DFT results

crystal, space group, case, functional, remark, result, measured
rhombohedral B4 Ni1, "R-3m, no. 166", +0.8% (0001) biaxial strain, HSE, -, calculated bandgap energy 0.00 eV, -
K2HgGeSe4, I-42m, -, HSE, -, unit-cell parameter a 8.121 Å; cell parameter along the c axis 6.932 Å; mass density 4.847 g/cm³; avg. NN distance rNN 2.672 Å, -
4H-carborundum, -, initial space group P63mc, PET-MAD-S 1.6+D3(BJ) (machine-learned potential), -, ΔHf -0.36 eV per atom, "formation enthalpy -66.6 kJ/mol, or -0.345 eV/atom (4H)"
HfMnRhFe, P4/nmm, -, GGA-PBEsol, -, mass density 11.54 g/cm³; avg. NN distance rNN 2.605 Å, -
rhombohedral Al5 In2 P5 Sb2, "R3m, no. 160", -3% [11-20] uniaxial strain, GGA-PBEsol, -, volume per atom 23.9 Å³/atom, -
rhombohedral Pb4 S3, "R-3m, no. 166", -, r²SCAN, -, ΔHf -0.45 eV per atom, -
beta-indium(II) selenide, -, initial space group P63/mmc, RPA@r2SCAN, -, ΔHf -0.62 eV per atom, "InSe (phase not stated): formation enthalpy -118 kJ/mol (powder, 298.15 K, uncertainty 13 kJ/mol, auxiliary data not documented, oxygen combustion calorimetry)"
orthorhombic Ba1 Cu1 O1 S1, "Pmmm, no. 47", +0.75% [001] uniaxial strain, r²SCAN, -, volume per atom 20.1 Å³/atom, -
B6NP5, Pmm2, -1.5% biaxial strain in the (001) plane, HSE, -, maximum first-shell bond length around boron 1.950 Å; strain component in the direction normal to (001) 0.669 %, -
tetragonal Fe1 Ga2 Ni1, "P4/mmm, no. 123", -, GGA-PBEsol, -, volume per atom 11.7 Å³/atom, -
monoclinic C4H4N6Te5, "P21/c, no. 14", -, rVV10, without LO-TO splitting, maximum zone-center phonon frequency (no LO-TO splitting) 3503 cm^-1, -
Al3Sb2As, Cmcm, -1.2% uniaxial strain along [001], PET-MAD-S 1.6 (machine-learned potential), -, volume per atom 21.6 Å³/atom, -